Within HSE, the Al-F pair (Al_Si–F_O) in Si₂N₂O in Cmc2₁ is found to have an ε(0/-2) − Ev of 4.89 eV and an Ec − ε(0/-2) of 1.72 eV.
Interstitial Te in CaTe2O5 in P21/c was studied in r2SCAN with HSE06 band edges, where its unpaired-electron count n_unp at a net charge of +4 equals 0.00, its unpaired-electron count n_unp at a net charge of +2 equals 0.00, its unpaired-electron count n_unp at a net charge of 0 equals 0.00, its unpaired-electron count n_unp at a net charge of -1 equals 1 and its unpaired-electron count n_unp at a net charge of -2 equals 0.00.